Within r²SCAN, an O atom (neighbours In at 2.15 Å (which has 5 O), In at 2.16 Å (5 O), In at 2.27 Å (4 O), In at 2.33 Å (6 O); 2.94 Å from the defect) at an O vacancy (charge 0; the missing O was bonded to 3 In; nearest metals In at 1.9 Å, In at 2.0 Å, In at 2.3 Å, In at 2.5 Å and In at 3.4 Å) in glassy In2O3 (remark: not checked against measurements; a learned potential made the glass; it may ionize in a larger cell; includes a lasting rearrangement of the glass; with the core hole its sign may differ) is found to have an initial-state oxygen 1s core-electron binding energy minus its mean value in the film without defects of 0.40 eV and an O 1s BE shift (initial state only, same atom, defective minus pristine) of 0.85 eV.

An Ir_Mg center in MgZn3Se4 (P-43m, No. 215) (alloy with an ordered atomic arrangement) was studied in DD-RSH-CAM, where its minimum Ir–Se interatomic distance in charge state +3 equals 2.32 angstrom, its iridium displacement from the lattice site in the +3 charge state equals 0.04 angstrom, its minimum Ir–Se interatomic distance in charge state +2 equals 2.37 angstrom, its iridium displacement from the lattice site in the +2 charge state equals 0.12 angstrom, its minimum Ir–Se interatomic distance in charge state +1 equals 2.42 angstrom and its iridium displacement from the lattice site in the +1 charge state equals 0.01 angstrom.

Within DD-r²SCAN, Bi on Zn's site in wurtzite ZnO (P63mc) (net spin 1 μB at charge +2 and 0 μB at charge +1) (remark: from an extrapolated curve; such barriers missed their lab check, and real ones can be far lower) is found to have a classical electron trapping barrier from configuration-coordinate potential energy curves, defect charge +2 before capture of 1.17 eV.

Within r²SCAN+rVV10, a metal-ferroelectric-metal stack of (111)-oriented Pca2_1 Hf0.5Zr0.5O2 and Pt(111) electrodes at zero bias (6 cation planes thick, ordered alloy, fcc Pt strained to fit the film, abrupt single-domain model, polarization counted from cubic fluorite, with Al in place of all the outermost cations and 1/2 O removed for each outermost cation at its top interface, polarized toward the top interface, at the interface that the polarization points toward) (remark: not checked against measurements; an electrode reconstructed; the film reconstructed here) is found to have an areal density of contacts between oxygen in the film and platinum in the electrode of 4.4 per nm², a minimum distance between O in the film and Pt in the electrode of 2.00 angstrom, an average contact length d_avg from oxygen in the film to platinum in the electrode of 2.09 angstrom, an areal density of contacts between aluminum in the film and platinum in the electrode of 17.7 per nm², a minimum distance between Al in the film and Pt in the electrode of 2.44 angstrom and an average contact length d_avg from aluminum in the film to platinum in the electrode of 2.86 angstrom.

Cd-substituted AlP (F-43m, Al-site dopant fraction 6.25%, dopant concentration 1.5×10²¹ cm⁻³) (periodic dopants in the neutral charge state, lattice vectors of the r2SCAN-relaxed undoped host, spin-orbit effects omitted) was studied in HSE06 on r²SCAN geometries (remark: not checked against measurements; the mass is rough, as the band is strongly mixed), where its v_doped/v_undoped (band velocity at the Fermi surface, supercell folding corrected) equals 0.96.

Within r²SCAN, Be on Ga's site next to a vacancy of As in CuAu-I ordered InGaAs2 (P-4m2) (In and Ga in alternate (001) planes (the real alloy is mostly random), charge +2, Cs symmetry, atom: the defect's Be, with 3 As as neighbours) is found to have a maximum eigenvalue of the atom's 3×3 on-site Hessian block (all other atoms frozen) of 9.06 eV/Å², an on-site force constant along the intermediate principal axis (all other atoms fixed) of 8.55 eV/Å² and a smallest eigenvalue of the on-site force-constant matrix with all other atoms held fixed of 2.91 eV/Å².

Within RPBE//r²SCAN+rVV10, the reaction N-H* + N-Mg(C5H5)* → (N)2Mg* + CpH (later ligand exchange; following N-H* + MgCp2 → N-Mg(C5H5)* + CpH; the grafted Mg is bonded to one N and two NH2 of the surface) on NH2/NH-terminated β-Si3N4(0001) (6.0 and 6.0 nm⁻², respectively) (lateral cell size 1.50 nm²) (remark: not checked against measurements) is found to have a reaction energy to the separated products of 0.84 eV, a surface reaction energy before desorption of the gaseous product of 0.85 eV and an E_des of the gas-phase product of -0.01 eV.

Within r²SCAN, an H-decorated O vacancy near the Al2O3 interface on the As-terminated In0.5Ga0.5As(001) surface (1.8 Å into amorphous Al2O3 from interface 1, the upper As-terminated In0.5Ga0.5As(001) face against Al2O3) (remark: one site in one model; not checked against measurements) is found to have a ΔE(passivation) with H2 molecules as the source or sink of atoms, for εF at midgap in In0.5Ga0.5As (negative values exothermic) of -0.45 eV.

H2O2(ad) → OOH(ad) + H(ad) on EtCp/Mo(110) (EtCp precoverage 2.3 × 10¹⁴ cm⁻²) (lateral cell area: 1.75 nm²) was studied in harmonic transition-state theory on RPBE//rev-vdW-DF2 (remark: any barrier to entering the layer is left out; only an estimate, as no saddle converged; may be too fast, as any rise to the separated fragments isn't counted), where its log10(sr) at 300 °C, with sr the reactive sticking coefficient without blocking by the layer equals -4.8.

an As monovacancy near the interface of HfO2-capped, In-terminated InAs(001) (at 8.1 Å into InAs off interface 1, the cation-terminated InAs (001) upper face bordering HfO2, with bonds to 4 In) was studied in HSE06 (remark: one site in one model; this method missed its lab check; includes rebonding), where its mass-weighted atomic displacement on charge capture or emission, ΔQ (+3/+1) equals 19.4 amu^½ Å.

The P_Te-In_Cd complex in cadmium telluride (CdTe) (charge 0, atom: In with 1 P at 2.51 Å and 3 Te at 2.87 Å, part of the defect) was studied in HSE06 ΔSCF on r²SCAN geometries (remark: such values missed their lab check, which had only other elements), where its In 3d XPS chemical shift vs. In on the Cd site (q = +1) equals -0.55 eV.

Within TASK on r²SCAN+rVV10 geometries, a short-circuited Mo(110)/ZrO2(001)/Mo(110) capacitor with a polar Pca2_1 film (d = 8 cation planes, bcc Mo electrodes pseudomorphically strained to the film, abrupt single-domain model, fluorite-referenced polarization (cubic reference), per top-interface outermost cation −1/2 O, +1/2 N, polarization facing the top interface) (remark: not checked against measurements) is found to have an out-of-plane E-field in the film (negative if depolarizing) of -4.8 MV/cm.